Ti2RuAl3 [P63/mmc]
functional: DFT-r2SCAN
resistivity times mean free path along worst axis: 36.0 ×10⁻¹⁶ Ω m²
spin polarisation of current: 20 %

HfZr2B6 [P6/mmm, no. 191]
functional: DFT-r2SCAN
resistivity times mean free path along worst axis: 23.9 ×10⁻¹⁶ Ω m²

Zr2Ti3In3 [Immm, no. 71]
functional: DFT-r2SCAN
resistivity times mean free path along worst axis: 37.4 ×10⁻¹⁶ Ω m²

Y3TeO7 [Cmcm, no. 63]
functional: DFT-r2SCAN
resistivity times mean free path along worst axis: 364 ×10⁻¹⁶ Ω m²

Ti3Cu4In2 [P-3m1, no. 164]
functional: DFT-r2SCAN
resistivity times mean free path along worst axis: 26.1 ×10⁻¹⁶ Ω m²
spin polarisation of current: 20 %

SrRhIrSn2 [P4/nmm]
functional: DFT-r2SCAN
resistivity times mean free path along worst axis: 51.1 ×10⁻¹⁶ Ω m²

Ca4Ni2RhC5 [C2/m]
functional: DFT-r2SCAN
resistivity times mean free path along worst axis: 440 ×10⁻¹⁶ Ω m²

Zn5Ga4Al [Pmmn, no. 59]
functional: DFT-r2SCAN
resistivity times mean free path along worst axis: 14.6 ×10⁻¹⁶ Ω m²

BaGaAl [C2]
functional: DFT-r2SCAN
resistivity times mean free path along worst axis: 46.9 ×10⁻¹⁶ Ω m²

La2Cu5Ga3 [Ibam, no. 72]
functional: DFT-r2SCAN
resistivity times mean free path along worst axis: 17.8 ×10⁻¹⁶ Ω m²

MoPt2Ge2Si [Pmc21, no. 26]
functional: DFT-r2SCAN
resistivity times mean free path along worst axis: 54.4 ×10⁻¹⁶ Ω m²

Ca2Mg7 [R-3m, no. 166]
functional: DFT-r2SCAN
resistivity times mean free path along worst axis: 19.6 ×10⁻¹⁶ Ω m²

CoSbSe [Pmn21, no. 31]
functional: DFT-r2SCAN
resistivity times mean free path along worst axis: 161 ×10⁻¹⁶ Ω m²

Ca5Ag [Pnma, no. 62]
functional: DFT-r2SCAN
resistivity times mean free path along worst axis: 25.4 ×10⁻¹⁶ Ω m²

La6NiRh2 [P21/c, no. 14]
functional: DFT-r2SCAN
resistivity times mean free path along worst axis: 30.7 ×10⁻¹⁶ Ω m²
spin polarisation of current: 4 %

Y8SiTe4Se3 [R-3m, no. 166]
functional: r2SCAN+rVV10
resistivity times mean free path along worst axis: 44.2 ×10⁻¹⁶ Ω m²

PdPtAuAl [P4mm, no. 99]
functional: DFT-r2SCAN
resistivity times mean free path along worst axis: 12.1 ×10⁻¹⁶ Ω m²

La2IrPd3As4 [P-4m2, no. 115]
functional: DFT-r2SCAN
resistivity times mean free path along worst axis: 52.6 ×10⁻¹⁶ Ω m²
spin polarisation of current: 12 %

La3Ni2RhSn3 [P-62m, no. 189]
functional: DFT-r2SCAN
resistivity times mean free path along worst axis: 39.3 ×10⁻¹⁶ Ω m²

Ca2MgAgN [P4/mmm, no. 123]
functional: DFT-r2SCAN
resistivity times mean free path along worst axis: 27.4 ×10⁻¹⁶ Ω m²

Y2CoIrSi4 [Amm2, no. 38]
functional: DFT-r2SCAN
resistivity times mean free path along worst axis: 40.1 ×10⁻¹⁶ Ω m²

Sr2LaGe6 [P6/mmm]
functional: DFT-r2SCAN
resistivity times mean free path along worst axis: 25.4 ×10⁻¹⁶ Ω m²

Y7Ni2Zn [P4/mbm]
functional: DFT-r2SCAN
resistivity times mean free path along worst axis: 32.3 ×10⁻¹⁶ Ω m²
spin polarisation of current: -19 %

Pd2Ag2Ga7 [C2/m, no. 12]
functional: DFT-r2SCAN
resistivity times mean free path along worst axis: 18.8 ×10⁻¹⁶ Ω m²

Th2OsPt3Si4 [P-4m2, no. 115]
functional: DFT-r2SCAN
resistivity times mean free path along worst axis: 46.2 ×10⁻¹⁶ Ω m²

Sc7Zr2 [Cmcm]
functional: DFT-r2SCAN
resistivity times mean free path along worst axis: 30.9 ×10⁻¹⁶ Ω m²
spin polarisation of current: -6 %

9R Li [R-3m]
functional: DFT-r2SCAN
resistivity times mean free path along worst axis: 9.86 ×10⁻¹⁶ Ω m²

YbPdAuSi2 [I-4m2, no. 119]
functional: DFT-r2SCAN
resistivity times mean free path along worst axis: 13.4 ×10⁻¹⁶ Ω m²

Fe3Co [I4/mmm, no. 139]
functional: DFT-r2SCAN
resistivity times mean free path along worst axis: 11.5 ×10⁻¹⁶ Ω m²
spin polarisation of current: 59 %

SrScAs [P4/nmm, no. 129]
functional: r2SCAN+rVV10
resistivity times mean free path along worst axis: 55.3 ×10⁻¹⁶ Ω m²
spin polarisation of current: 34 %

Y2FeSn6 [Cmmm]
functional: DFT-r2SCAN
resistivity times mean free path along worst axis: 48.7 ×10⁻¹⁶ Ω m²

Rh2TiAl [I4/mmm]
functional: DFT-r2SCAN
resistivity times mean free path along worst axis: 86.8 ×10⁻¹⁶ Ω m²